First-principles data

With r2SCAN+rVV10 with HSE06 band edges, we obtain for I4/mmm TiH2(112) on C2/m Ga2O3(100) (remark: this method failed a lab check: a barrier's change between two metals on one substrate) a barrier height Φ_Bn of -0.14 eV and a barrier height Φ_Bp of 4.31 eV. With DFT-HSE06, we obtain for P in place of Si at the interface of C49-TiSi2(021) on Si(110) (1.19×10¹⁴ per cm²) (remark: the contact is strongly strained; the reference site may not be converged; an idealized interface; the same calculation in r2SCAN failed its lab check) a solute segregation energy ΔE_seg referenced to a bulk-like site in Si of -1.16 eV, an E_interface − E_bulk(C49-TiSi2) of the dopant of -0.57 eV and a partitioning energy of the impurity between C49-TiSi2 and Si, referenced to bulk Si of -0.59 eV. Calculations on substitutional Al on the Si site at the type-B CoSi2/Si(111) interface (1.95×10¹⁴/cm²) with DFT-HSE06 (remark: the contact is strongly strained; an idealized interface; the same calculation in r2SCAN failed its lab check) yield a substitutional impurity energy in the bulk of the silicon, referenced to the principal interfacial site of 1.66 eV, an energy at the substitutional site in the third Si atomic layer relative to the main interface site of 1.53 eV, a ΔE vs. main interface site (Si site, CoSi2 atomic layer 1) of 0.00 eV and an energy change on moving the impurity from the main interface site to the Si site in the bulk of CoSi2 of 0.53 eV. With r2SCAN with HSE06 band edges, we obtain for Y2In on Ge(110) (remark: this method failed its lab check) a barrier height Φ_Bn of 0.56 eV and a barrier height Φ_Bp of 0.09 eV. With r2SCAN+rVV10, we obtain for RuAl(110) on an YF3(001) (β-YF3 structure) substrate (remark: this method failed a lab check: a work of adhesion's change between two substrates) a reversible work per unit area to separate the interface into two free surfaces of 0.72 J/m^2, a work of adhesion (limited to the metal's work of cohesion) of 0.72 J/m^2 and an equilibrium contact angle of 137 degrees. With r2SCAN+rVV10, we obtain for Au(001) on a Hf-ended SrHfO3(101) (orthorhombic perovskite structure) substrate (remark: this method failed a lab check: a work of adhesion's change between two substrates) a reversible work per unit area to separate the interface into two free surfaces of 1.23 J/m^2, a work of adhesion (limited to the metal's work of cohesion) of 1.23 J/m^2 and an equilibrium contact angle of 97 degrees. Calculations on TiSi2 on AlGaAs2(110) with DFT-r2SCAN yield a specific interfacial energy of 1.20 J/m^2. Calculations on bcc Li(110) deposited on monoclinic ZrO2(110) with r2SCAN+rVV10 with HSE06 band edges (remark: this method failed a lab check: a barrier's change between two metals on one substrate) yield a barrier height Φ_Bn of 0.39 eV and a barrier height Φ_Bp of 4.81 eV. Calculations on V2C on c-BN(110) with r2SCAN with HSE06 band edges (remark: this method failed its lab check) yield a barrier height Φ_Bn of 2.60 eV and a barrier height Φ_Bp of 3.18 eV. With r2SCAN+rVV10, we obtain for cubic ZnSe(110) grown on orthorhombic BaMgF4(010) a work per unit area to separate the interface into two free surfaces of 0.62 J/m^2, a closest atomic contact across the interface of 2.14 angstrom and an interface dipole potential step ΔV of 1.08 eV. With HSE06+SOC, we obtain for the In0.3125Ga0.6875P0.125Sb0.875/InAs heterojunction on InAs(001) a ΔE_c (second layer relative to the first layer) of -0.722 eV, a ΔE_v (first layer relative to the second layer) of 0.614 eV, a computed band gap of the first layer of 0.408 eV and a computed band gap of the second layer of 0.300 eV. Calculations on Al0.5Ga0.5As0.625Sb0.375/Al0.0625Ga0.9375As0.375Sb0.625 on InP(001) with HSE06+SOC yield a ΔE_c (second layer relative to the first layer) of -0.270 eV, a ΔE_v (first layer relative to the second layer) of -0.405 eV, a computed band gap of the first layer of 1.388 eV and a computed band gap of the second layer of 0.713 eV. With r2SCAN with HSE06 band edges, we obtain for Sr on O-terminated diamond(110) (remark: this method failed its lab check) a barrier height Φ_Bn of 1.97 eV and a barrier height Φ_Bp of 3.32 eV. Calculations on the a-MgO0.86N0.1/1L-WS2 insulator-semiconductor interface with r2SCAN with hybrid band edges (remark: a learned potential made the glass; this method failed its lab check) yield a conduction band discontinuity (insulator relative to the semiconductor) of 2.098 eV and a valence band discontinuity (hole barrier) of -0.003 eV. With r2SCAN+rVV10 with HSE06 band edges, we obtain for 1L-GeSe contacted by Au(111) (remark: this method failed a lab check: a barrier's change between two contacts, against spectra) a barrier height Φ_Bn of 1.17 eV and a barrier height Φ_Bp of 0.70 eV. With r2SCAN+rVV10, we obtain for cubic SrTiO3(100) grown on hexagonal WN(10-10) (remark: carriers leaked into the film; it rests on a soft mode; an idealized interface; this method failed its lab check) an inverse interface capacitance (electronic and ionic response) of 1.1 m²/F and a relaxed-ion EOT penalty of 0.4 angstrom.